compound  symmetry  method  remark  ω$_{max}$(Γ) [cm⁻¹]
PtPb4  Ccce  DFT-PBEsol  without LO-TO splitting  121
SnBiSbTe4  R3m  DFT (LDA)  without LO-TO splitting  160
TiNbGeSi$_3$  No. 5  SevenNet-l3i5 (machine-learned potential)  without LO-TO splitting  419
SnSi$_2$CGe$_2$  No. 156  DFT-PBEsol  without LO-TO splitting  718
InGaAlAs$_3$  No. 44  DFT-PBE  without LO-TO splitting  348
NaInF$_4$  No. 166  DFT-PBE  without LO-TO splitting  454
ZnSiN$_2$  No. 160  DFT-PBE  without LO-TO splitting  985
MnCoNi$_2$  No. 47  MEAM (force field)  not the ground state; without LO-TO splitting  292
ordered Hg$_{0.5}$Zn$_{0.5}$S$_{0.5}$Se$_{0.5}$  No. 160  Stillinger-Weber (force field)  without LO-TO splitting  408
TaWS$_4$  No. 51  PBE+D3(BJ)  without LO-TO splitting  401
ordered InAs$_{0.6}$Sb$_{0.4}$  No. 119  DFT-PBEsol  without LO-TO splitting  208
CsKSe  No. 216  SevenNet-0 (machine-learned potential)  without LO-TO splitting  79
Ni3Sn2Sb2  C2/m  MACE-MPA-0 (machine-learned potential)  without LO-TO splitting  220
orthorhombic Na4SbVAs4  I222, #23  PET-MAD-S 1.6 (machine-learned potential)  without LO-TO splitting  340
TiReFeCo  No. 99  DFT (LDA)  without LO-TO splitting  286
Mn$_2$PdNi  No. 123  DFT-PBEsol  without LO-TO splitting  249
Ni4As3Bi  Imm2  PET-OMat-S (machine-learned potential)  doubtful: it relaxed to a cell whose proportions differ from the given one's by over 8%; without LO-TO splitting  256
ordered InSe$_{0.5}$S$_{0.5}$  No. 31  PET-OMat-S (machine-learned potential)  without LO-TO splitting  294
SnGeSi$_4$  No. 156  PET-OMat-S (machine-learned potential)  without LO-TO splitting  472
BiSbSTe$_2$  No. 160  MACE-MPA-0+D3(BJ) (machine-learned potential)  without LO-TO splitting  221
SrCuZnGe2  I-4m2  PET-OMat-S (machine-learned potential)  without LO-TO splitting  207
Pd2GeSi  Pmn21  PET-OMat-S (machine-learned potential)  without LO-TO splitting  348
RuNi$_2$Si$_6$  No. 164  PET-OMat-S (machine-learned potential)  without LO-TO splitting  366
Hf3S4  C2/m  PET-MAD-S 1.6 (machine-learned potential)  without LO-TO splitting  371
ordered PtS$_{0.5}$Te$_{0.5}$  No. 11  PET-OMAD-S (machine-learned potential)  without LO-TO splitting  331
Ni2AuSn  Fm-3m  SevenNet-0 (machine-learned potential)  without LO-TO splitting  162
Hg$_2$ZnS$_2$Se  No. 156  DFT-PBE  without LO-TO splitting  272
ordered BiSbS$_{1.5}$Te$_{1.5}$  No. 12  optB88-vdW  without LO-TO splitting  221
MnFe3  Cmmm  MEAM (force field)  without LO-TO splitting  272
LaSeBr  Pnma  DFT-PBE  without LO-TO splitting  165
In$_2$Te$_5$  No. 36  PET-MAD-S 1.6+D3(BJ) (machine-learned potential)  without LO-TO splitting  202
ordered GaP$_{0.4}$As$_{0.4}$Sb$_{0.2}$  No. 160  DFT-PBE  without LO-TO splitting  342